compound; space group; case; method; remark; result
a-InGaZnO4 surface at a coverage of 6.9 OH/nm²; -; "band of the Si-H stretch of SiH2 bonded to two O (the higher in wavenumber of 2 such; one mode per cell) at the reacting site after the step O-H* + O-SiH2(NHtBu)* → (O)2SiH2* + tBuNH2 (earlier: SiH2(NHtBu)2 binds at O-H and loses NHtBu as tBuNH2), 1.2 nm² cell"; r2SCAN+rVV10; "not checked against measurements; one small patch, and a learned potential made the glass; the product may have lower forms"; out-of-plane IR intensity per cell 110 km/mol
alpha-Al2O3; R-3c; Cd on Al's site, charge +1, spin 1, about C3 symmetry, nucleus: O with 3 Al at 1.84 to 1.96 Å and 1 Cd at 2.04 Å, 2.8 Å from the atom with the most spin, mean of 3 alike; r2SCAN on HSE06 geometries; in a test radical the isotropic part was over 25% off the all-electron value; "¹⁷O A_iso -17.6 MHz; ¹⁷O anisotropic HFCC A_aniso (A∥ = A_iso + 2A_aniso) -18.8 MHz"